the reaction Rh(CH2CHCHCH2)(Cp)* + O* → Rh(Cp)* + CH2CHCH(CH2)O* on Rh(100) by harmonic transition-state theory on rev-vdW-DF2 (remark: this method missed its lab check on barriers; an adsorbate's ring lies on the surface, and has nearly left its metal; the saddle is only one stage's, and another may be higher; a lower path, on which other bonds change too, may exist; DFT didn't follow the whole path) → log10 of the forward rate constant in site⁻¹ s⁻¹ at 200 °C and unit coverages -15.8, log10 of the forward rate constant in site⁻¹ s⁻¹ at 300 °C and unit coverages -11.0, log10 of the forward rate constant in site⁻¹ s⁻¹ at 400 °C and unit coverages -7.7